Calculations on BiIrBaF (P4/nmm, #129) with r2SCAN yield a shear modulus of elasticity of 30.3 GPa and an E-modulus of 78.7 GPa.
Calculations on CrBiCl6 (P-31c, #163) with r²SCAN+rVV10 yield a net magnetic moment μ of 0.00 μB/atom.
Calculations on FeScO3 (Pnma) with r²SCAN+U yield a calculated density of 4.43 g/cc and an energy relative to the most stable decomposition products of 29 meV/atom.
With r²SCAN+U+rVV10, we obtain for CrCo2Br6 (Pc, #7) a formation energy from the elements of -0.72 eV atom⁻¹.
With r2SCAN, we obtain for LaSbSe (P4/nmm, #129) a calculated bandgap energy of 0.00 eV.
Calculations on MnSnN2 (Pna21) with r²SCAN+rVV10 yield a calculated density of 6.02 g/cc, an energy relative to the most stable decomposition products of 114 meV/atom and a cohesive energy of 4.36 eV atom⁻¹.
With r2SCAN, we obtain for Ni3In4Ga (R-3m) a calculated bandgap energy of 0.00 eV.
Calculations on Li2BeF4 (dilithium tetrafluoroberyllate) (Cm, #8) with DD-r²SCANH yield a calculated bandgap energy of 15.22 eV.
With r2SCAN, we obtain for Re2WO6 (Pbcn, #60) a bulk modulus B of 287 GPa.
With r2SCAN, we obtain for beta-AlLuB4 a bulk modulus B of 188 GPa.
Calculations on Li9Ge2 (P-1, #2) with r2SCAN yield a calculated density of 1.98 g/cc, an energy relative to the most stable decomposition products of 21 meV/atom, a cohesive energy of 2.28 eV atom⁻¹ and a density of states at the Fermi energy of 0.16 per eV per atom.
With r2SCAN, we obtain for AgNaSe (F-43m, #216) a calculated density of 5.07 g/cc, an energy relative to the most stable decomposition products of 58 meV/atom and a cohesive energy of 2.85 eV atom⁻¹.